Formula	Space group	Theory	Result
Cs2Hf2O5	C2/m	r²SCAN	total magnetic moment per atom 0.00 Bohr magnetons per atom
N11Si6Y3(100) surface	P4bm	r2SCAN+rVV10	semi-local DFT ionization potential (IP) 5.20 eV; semilocal EA 1.74 eV